Computed values

Calculations on an In atom (bonded to 5 O at 2.10 to 2.34 Å) in amorphous In-Ga-Zn-O (In:Ga:Zn = 4:1:1) (defect-free, melt-quenched sample 5) with LAK on r2SCAN geometries (remark: such values missed their lab check, which had only other elements; a learned potential made the glass) yield a quadrupole coupling C_Q of ¹¹⁵In of 190 MHz. With r2SCAN, we obtain for an In atom (bonded to 5 O; to 6 O without the defect; 2.56 Å from the defect) at an O vacancy holding one H (charge +1; as H on metal; the missing O was bonded to 3 In and 1 Zn; nearest metals In at 2.1 Å, In at 2.2 Å, In at 2.6 Å, Zn at 3.3 Å and In at 3.4 Å) in amorphous In-Zn oxide (In:Zn = 5:1) (remark: such values missed their lab check, which had only other elements; a learned potential made the glass) a quadrupole coupling C_Q of ¹¹⁵In of -311 MHz and a field-gradient asymmetry η of 0.65. Calculations on an In atom (neighbours O at 2.15, 2.19, 2.20 and 2.20 Å; H at 1.74 Å; nearest metal Zn at 3.08 Å; 1.74 Å from the defect) at an O vacancy with one H 3.7 Å away (charge -1; as H on metal; the missing O was bonded to 1 In and 2 Zn; the metals nearest to the vacant site are Zn at 1.7 Å, In at 1.8 Å, Zn at 1.8 Å, Zn at 3.0 Å and In at 3.4 Å) in In-Zn-O in the amorphous phase (In:Zn at. ratio 2:1) with HSE06 on r2SCAN geometries (remark: such values missed their lab check, which had only other elements; a learned potential made the glass; it may ionize in a larger cell; metals trap two of the electrons, and in HSE06 such forms are almost never as stable as charge +1) yield a quadrupole coupling C_Q of ¹¹⁵In of -311 MHz and a field-gradient asymmetry η of 0.37. Calculations on an In atom (with a share of the trapped electrons; neighbours O at 2.11, 2.11 and 2.19 Å; nearest metal Ga at 2.62 Å; 1.33 Å from the defect) at an O vacancy with one H 2.7 Å away (charge -1; as H on metal; the missing O was bonded to 1 In, 1 Ga and 1 Zn; the metals nearest to the vacant site are In at 1.3 Å, Ga at 1.6 Å, Zn at 2.7 Å, In at 3.1 Å and Ga at 3.4 Å) in amorphous InGaZnO4 (cooled at 270 K/ps) with r2SCAN (remark: such values missed their lab check, which had only other elements; a learned potential made the glass; metals trap two of the electrons, and in HSE06 such forms are almost never as stable as charge +1) yield a quadrupole coupling C_Q of ¹¹⁵In of -283 MHz and a field-gradient asymmetry η of 0.61. Calculations on an In atom (bonded to 7 O at 2.10 to 2.52 Å) in amorphous In-Ga oxide (In:Ga = 2:1) (defect-free, quenched sample 4) with LAK on r2SCAN geometries (remark: such values missed their lab check, which had only other elements; a learned potential made the glass) yield a quadrupole coupling C_Q of ¹¹⁵In of -239 MHz. With LAK on r2SCAN geometries, we obtain for an In atom (bonded to 5 O and 1 H; to 6 O without the defect; 1.87 Å from the defect) at interstitial H (charge -1; as H on metal; nearest metals Zn at 1.6 Å, In at 1.9 Å, Ga at 2.5 Å, Ga at 3.0 Å and Ga at 3.4 Å) in amorphous In-Ga-Zn-O (In:Ga:Zn = 1:1:2) (remark: such values missed their lab check, which had only other elements; a learned potential made the glass; usually not the lowest form at this charge; includes a lasting rearrangement of the glass) a quadrupole coupling C_Q of ¹¹⁵In of -190 MHz. With LAK on r2SCAN geometries, we obtain for an In atom (bonded to 6 O; 2.80 Å from the defect) at an O vacancy with one H 3.1 Å away (charge -1; as H on metal; the missing O was bonded to 4 In; the metals nearest to the vacant site are In at 1.7 Å, In at 1.9 Å, In at 2.2 Å, In at 3.1 Å and In at 3.7 Å) in amorphous In-Ga-Zn-O (In:Ga:Zn = 10:1:1) (remark: such values missed their lab check, which had only other elements; a learned potential made the glass; it may ionize in a larger cell; metals trap two of the electrons, and in HSE06 such forms are almost never as stable as charge +1) a quadrupole coupling C_Q of ¹¹⁵In of 321 MHz. With LAK on r2SCAN geometries, we obtain for an In atom (bonded to 5 O; 3.45 Å from the defect) at an O vacancy holding one H (charge +1; as H on metal; the missing O was bonded to 1 In and 2 Ga; nearest metals Ga at 1.9 Å, Ga at 1.9 Å, In at 2.4 Å, In at 3.4 Å and Ga at 3.5 Å) in amorphous In-Ga oxide (In:Ga = 1:1) (remark: such values missed their lab check, which had only other elements; a learned potential made the glass) a quadrupole coupling C_Q of ¹¹⁵In of 153 MHz. With r2SCAN with semicore states, we obtain for an In atom (bonded to 5 O at 2.01 to 2.46 Å) in amorphous In-Ga-Zn-O (In:Ga:Zn = 1:4:1) (defect-free, melt-quenched sample 5) (remark: such values missed their lab check, which had only other elements; a learned potential made the glass) a quadrupole coupling C_Q of ¹¹⁵In of 412 MHz. Calculations on an In atom (bonded to 6 O; 3.93 Å from the defect) at interstitial H (charge -1; as a hydroxyl; nearest metals Ga at 2.4 Å, Ga at 2.5 Å, Zn at 2.5 Å, In at 2.7 Å and In at 2.7 Å) in amorphous In-Ga-Zn oxide (In:Ga:Zn = 3:2:1) with r2SCAN (remark: such values missed their lab check, which had only other elements; a learned potential made the glass; it may ionize in a larger cell; metals trap two of the electrons, and in HSE06 such forms are almost never as stable as charge +1) yield a quadrupole coupling C_Q of ¹¹⁵In of 110 MHz and a field-gradient asymmetry η of 0.55. With LAK on r2SCAN geometries, we obtain for an In atom (with a share of the trapped electrons; neighbours O at 2.12, 2.17 and 2.33 Å; nearest metal Zn at 2.62 Å; 2.9 Å from the defect) at interstitial H (charge -1; as a hydroxyl; nearest metals Zn at 2.5 Å, Ga at 2.7 Å, In at 2.7 Å, Zn at 2.7 Å and In at 2.9 Å) in amorphous In-Ga-Zn-O (In:Ga:Zn = 3:1:1) (remark: such values missed their lab check, which had only other elements; a learned potential made the glass; it may ionize in a larger cell; metals trap two of the electrons, and in HSE06 such forms are almost never as stable as charge +1) a quadrupole coupling C_Q of ¹¹⁵In of -336 MHz and a field-gradient asymmetry η of 0.53. Calculations on an In atom (bonded to 5 O at 2.07 to 2.33 Å) in amorphous In-Ga-Zn-O (In:Ga:Zn = 2:3:1) (defect-free, melt-quenched sample 4) with LAK on r2SCAN geometries (remark: such values missed their lab check, which had only other elements; a learned potential made the glass) yield a quadrupole coupling C_Q of ¹¹⁵In of 207 MHz. Calculations on an In atom (bonded to 6 O at 2.08 to 2.27 Å) in amorphous In-Ga-Zn-O (In:Ga:Zn = 2:1:3) (defect-free, melt-quenched sample 5) with LAK on r2SCAN geometries (remark: such values missed their lab check, which had only other elements; a learned potential made the glass) yield a quadrupole coupling C_Q of ¹¹⁵In of 197 MHz. Calculations on an In atom (bonded to 6 O at 2.15 to 2.28 Å) in amorphous In-Ga-Zn oxide (In:Ga:Zn = 5:1:3) (defect-free, quenched sample 5) with r2SCAN with semicore states (remark: such values missed their lab check, which had only other elements; a learned potential made the glass; the sign means little, as η is near 1) yield a quadrupole coupling C_Q of ¹¹⁵In of -80 MHz. Calculations on an In atom (bonded to 5 O; to 6 O without the defect; 3.10 Å from the defect) at interstitial H (charge -1; as a hydroxyl; nearest metals In at 2.5 Å, In at 2.7 Å, In at 2.8 Å, In at 2.9 Å and In at 2.9 Å) in amorphous In2O3 with HSE06 on r2SCAN geometries (remark: such values missed their lab check, which had only other elements; a learned potential made the glass; it may ionize in a larger cell; metals trap two of the electrons, and in HSE06 such forms are almost never as stable as charge +1; includes a lasting rearrangement of the glass) yield a quadrupole coupling C_Q of ¹¹⁵In of 229 MHz. With LAK on r2SCAN geometries, we obtain for an In atom (bonded to 5 O; to 6 O without the defect; 3.79 Å from the defect) at an O vacancy (charge +2; the missing O was bonded to 1 In and 2 Zn; nearest metals Zn at 2.1 Å, Zn at 2.1 Å, In at 2.5 Å, In at 3.4 Å and Zn at 3.5 Å) in amorphous In-Zn oxide (In:Zn = 1:1) (remark: such values missed their lab check, which had only other elements; a learned potential made the glass) a quadrupole coupling C_Q of ¹¹⁵In of 177 MHz. With r2SCAN, we obtain for an In atom (bonded to 5 O and 1 H; to 6 O without the defect; 2.34 Å from the defect) at an O vacancy holding one H (charge -1; as H on metal; the missing O was bonded to 4 In; nearest metals In at 2.0 Å, In at 2.3 Å, In at 2.3 Å, In at 2.3 Å and In at 3.6 Å) in In-Ga-O in the amorphous phase (In:Ga at. ratio 3:1) (remark: such values missed their lab check, which had only other elements; a learned potential made the glass; it may ionize in a larger cell; metals trap two of the electrons, and in HSE06 such forms are almost never as stable as charge +1) a quadrupole coupling C_Q of ¹¹⁵In of 197 MHz and a field-gradient asymmetry η of 0.85. With r2SCAN, we obtain for an In atom (bonded to 6 O; 3.87 Å from the defect) at an O vacancy (charge 0; the missing O was bonded to 1 In and 2 Zn; nearest metals Zn at 1.7 Å, Zn at 1.8 Å, In at 1.8 Å, In at 3.2 Å and Ga at 3.5 Å) in amorphous In-Ga-Zn-O (In:Ga:Zn = 3:1:2) (remark: such values missed their lab check, which had only other elements; a learned potential made the glass) a quadrupole coupling C_Q of ¹¹⁵In of -107 MHz and a field-gradient asymmetry η of 0.59. With r2SCAN, we obtain for an In atom (bonded to 4 O; 3.31 Å from the defect) at an O vacancy (charge +2; the missing O was bonded to 2 In and 2 Zn; nearest metals In at 2.2 Å, Zn at 2.2 Å, In at 2.4 Å, Zn at 2.5 Å and Zn at 3.2 Å) in In-Zn-O in the amorphous phase (In:Zn at. ratio 1:5) (remark: such values missed their lab check, which had only other elements; a learned potential made the glass; the structure isn't a minimum in HSE06; the sign means little, as η is near 1) a quadrupole coupling C_Q of ¹¹⁵In of 173 MHz and a field-gradient asymmetry η of 0.93. With r2SCAN with semicore states, we obtain for an In atom (bonded to 5 O at 2.07 to 2.15 Å) in In-Ga-O in the amorphous phase (In:Ga at. ratio 1:2) (defect-free, melt-quenched sample 5) (remark: such values missed their lab check, which had only other elements; a learned potential made the glass) a quadrupole coupling C_Q of ¹¹⁵In of 302 MHz. With HSE06 on r2SCAN geometries, we obtain for an In atom (bonded to 6 O; 3.61 Å from the defect) at an O vacancy holding one H (charge -1; as H on metal; the missing O was bonded to 2 In and 1 Ga; nearest metals In at 1.8 Å, In at 1.8 Å, Ga at 2.1 Å, In at 3.1 Å and Ga at 3.2 Å) in amorphous In-Ga-Zn oxide (In:Ga:Zn = 4:2:3) (remark: such values missed their lab check, which had only other elements; a learned potential made the glass; it may ionize in a larger cell; metals trap two of the electrons, and in HSE06 such forms are almost never as stable as charge +1) a quadrupole coupling C_Q of ¹¹⁵In of 236 MHz. Calculations on an In atom (bonded to 4 O; to 5 O without the defect; 2.75 Å from the defect) at an O vacancy holding two H (charge 0; as two H on metals; the missing O was bonded to 2 In and 2 Zn; nearest metals Zn at 1.9 Å, In at 2.4 Å, Zn at 2.6 Å, In at 2.8 Å and Zn at 3.0 Å) in amorphous In-Zn oxide (In:Zn = 1:2) with r2SCAN (remark: such values missed their lab check, which had only other elements; a learned potential made the glass) yield a quadrupole coupling C_Q of ¹¹⁵In of -110 MHz and a field-gradient asymmetry η of 0.23. With LAK on r2SCAN geometries, we obtain for an In atom (bonded to 6 O; 3.72 Å from the defect) at an O vacancy (charge +2; the missing O was bonded to 1 In and 3 Zn; nearest metals Zn at 2.2 Å, In at 2.3 Å, Zn at 2.3 Å, Zn at 2.9 Å and Zn at 3.7 Å) in amorphous In-Ga-Zn-O (In:Ga:Zn = 5:1:6) (remark: such values missed their lab check, which had only other elements; a learned potential made the glass; includes a lasting rearrangement of the glass) a quadrupole coupling C_Q of ¹¹⁵In of 193 MHz.